First-principles data

compound, space group, system, theory, remark, result
BiSbSiO6, P312, F on O's site, the study of a defect in HSE06 (with r2SCAN's lattice and size correction), -, "HSE06 dopant donor ionization energy E_C − E_D 1.17 eV; HSE06 defect acceptor level above the VBM 3.03 eV; HSE06 ionization energy of the deepest defect level, measured from the nearer band edge 1.17 eV"
orthorhombic sodium aluminum thorium oxide (NaAlThO₄), Pnma, point defect F_O, the study of a defect in HSE06 (on r2SCAN's structures), -, "HSE06 dopant donor ionization energy E_C − E_D 0.57 eV; HSE06 defect acceptor level above the VBM 4.67 eV; HSE06 ionization energy of the deepest defect level, measured from the nearer band edge 0.57 eV"
monoclinic strontium calcium beryllium oxide (SrCaBe₂O₄), Pc, point defect F_O, the study of a defect in HSE06 (with r2SCAN+rVV10's lattice and size correction), -, "HSE06 dopant donor ionization energy E_C − E_D 0.65 eV; HSE06 defect acceptor level above the VBM 5.93 eV; HSE06 ionization energy of the deepest defect level, measured from the nearer band edge 0.65 eV"
tetragonal lutetium zirconium oxide (Lu₂Zr₅O₁₃), I4̄m2, point defect F_O, the study of a defect in HSE06 (with r2SCAN+rVV10's lattice and size correction), -, "HSE06 dopant donor ionization energy E_C − E_D 0.28 eV; HSE06 ionization energy of the deepest defect level, measured from the nearer band edge 0.28 eV"
α-Ta₂SrO₆, -, point defect F_O, a hydrogen-like model (on r2SCAN's band mass), a hydrogen-like estimate, "HSE06 dopant donor ionization energy E_C − E_D 0.01 eV; HSE06 ionization energy of the deepest defect level, measured from the nearer band edge 0.01 eV"
monoclinic MoTeF₁₂, P2₁/m, point defect I_Te, the study of a defect in HSE06 (with r2SCAN+rVV10's lattice and size correction), -, "HSE06 dopant donor ionization energy E_C − E_D 2.74 eV; HSE06 defect acceptor level above the VBM 5.70 eV; HSE06 ionization energy of the deepest defect level, measured from the nearer band edge 2.74 eV"
triclinic lithium zinc beryllium oxide (Li₈ZnBe₇O₁₂), P1, point defect F_O, the study of a defect in HSE06 (with r2SCAN's lattice and size correction), -, "HSE06 dopant donor ionization energy E_C − E_D 2.02 eV; HSE06 defect acceptor level above the VBM 4.63 eV; HSE06 ionization energy of the deepest defect level, measured from the nearer band edge 2.02 eV"
pyrochlore Sn₂Lu₂O₇, -, point defect F_O, the study of a defect in HSE06 (with r2SCAN's lattice and size correction), -, "HSE06 dopant donor ionization energy E_C − E_D 0.61 eV; HSE06 defect acceptor level above the VBM 3.88 eV; HSE06 ionization energy of the deepest defect level, measured from the nearer band edge 0.61 eV"